Computed values

Q: What does rMS-RPBEl give for the (0001) surface of IrAl3 (P63/mmc) (11.6 Å film)?
A: The surface energy is 1.58 J/m2.

Task: estimate the mBEEF result for the (10-10) Sc6WSb2 surface (#189) (13.1 Å film) (remark: doubtful: it includes the strain energy of another functional's geometry).
Answer: surface energy 0.98 J/m2

Task: estimate the HSE03+SOC result for the (110) TaNiAl2 surface (#123) (8.0 Å film) (remark: doubtful: it includes the strain energy of another functional's geometry).
Answer: surface energy 2.02 J/m2

Q: What does optPBE-vdW give for the (100) BaCoRhGe2 surface (#119) (8.1 Å film) (remark: doubtful: it includes the strain energy of another functional's geometry)?
A: The surface energy is 1.15 J/m2.

Task: estimate the HSE06 hybrid DFT result for the (11-20) BaV2F6 surface (#162) (8.3 Å film) (remark: not the ground state).
Answer: surface energy 0.63 J/m2

Task: estimate the HSE06 hybrid DFT result for the (101) Ti5CuAl4 surface (#123) (5.5 Å film) (remark: doubtful: it includes the strain energy of another functional's geometry).
Answer: surface energy 2.30 J/m2

Task: estimate the DFT (PBEsol) result for the (100) MgIrZn2 surface (#139) (3.8 Å film).
Answer: surface energy 1.25 J/m2

Q: What does vdW-DF-cx give for the (11-20) KIBr2 surface (#166) (7.9 Å film) (remark: doubtful: it includes the strain energy of another functional's geometry)?
A: The surface energy is 0.14 J/m2.

Q: What does DFT (PBEsol) give for the (100) surface of Ni3Cu (Imm2) (6.1 Å film)?
A: The surface energy is 2.53 J/m2.

Task: estimate the r2SCAN meta-GGA result for the (010) La5RuSn2 surface (#55) (12.5 Å film).
Answer: surface energy 0.86 J/m2

Q: What does PBEsol+SOC give for the (101) U2N2Te surface (#139) (3.7 Å film)?
A: The surface energy is 1.21 J/m2.

Q: What does HSE06 hybrid DFT give for the (110) Ni4CuAl3 surface (#123) (8.1 Å film) (remark: doubtful: it includes the strain energy of another functional's geometry)?
A: The surface energy is 1.72 J/m2.

Q: What does HSE06 hybrid DFT give for the (110) MgScRhPt surface (#216) (6.7 Å film) (remark: doubtful: it includes the strain energy of another functional's geometry)?
A: The surface energy is 1.57 J/m2.

Task: estimate the HSE03 result for the (10-10) surface of GdCuCd (P-62m) (12.8 Å film) (remark: doubtful: it includes the strain energy of another functional's geometry).
Answer: surface energy 1.28 J/m2

Task: estimate the HSE03 result for the (001) surface of NbFeGe (Pnma) (10.5 Å film) (remark: doubtful: it includes the strain energy of another functional's geometry).
Answer: surface energy -0.09 J/m2

Task: estimate the HSEsol result for the (100) MgZnSe2 surface (#31) (6.1 Å film) (remark: doubtful: it includes the strain energy of another functional's geometry).
Answer: surface energy 0.50 J/m2

Task: estimate the r2SCAN meta-GGA result for the (110) Pd3NiCu2 surface (#123) (8.3 Å film) (remark: doubtful: it includes the strain energy of another functional's geometry).
Answer: surface energy 1.62 J/m2

Task: estimate the SevenNet-0 (machine-learned potential) result for the (10-10) surface of Mn3Cu4Ge2 (P-62m) (12.0 Å film).
Answer: surface energy 1.01 J/m2

Task: estimate the MACE-MPA-0 (machine-learned potential) result for the (110) Ti4WMn5 surface (#123) (8.3 Å film).
Answer: surface energy 2.42 J/m2

Q: What does MEAM (force field) give for the (001) surface of FeCoNi (Pnma) (14.9 Å film)?
A: The surface energy is 2.31 J/m2.

Q: What does DFT-LDA give for the (100) BaMg5Ga2 surface (#71) (11.2 Å film) (remark: doubtful: it includes the strain energy of another functional's geometry)?
A: The surface energy is 0.85 J/m2.

Task: estimate the MACE-MPA-0 (machine-learned potential) result for the (111) Rb2RuI6 surface (#225) (6.4 Å film).
Answer: surface energy 0.04 J/m2

Q: What does BEEF-vdW give for the (100) BaPd2Al5 surface (#71) (10.4 Å film) (remark: doubtful: it includes the strain energy of another functional's geometry)?
A: The surface energy is 1.08 J/m2.

Q: What does r2SCAN meta-GGA give for the (10-10) BaTlSb surface (#186) (12.6 Å film) (remark: doubtful: it includes the strain energy of another functional's geometry)?
A: The surface energy is 0.68 J/m2.